Simulation summary

Formula, Case, Method, Closest-contact distance between adsorbate Cl and surface F atoms not bonded to each other [angstrom], Maximum change in Si–Cl bond length upon adsorption [angstrom], Maximum change in Si–H bond length upon adsorption [angstrom]
SiHCl3 adsorbed on α-cristobalite SiO2(101) with 4.9 F per nm², "coverage 0.61 per nm², intact", r²SCAN+rVV10, 3.16, 0.009, -0.001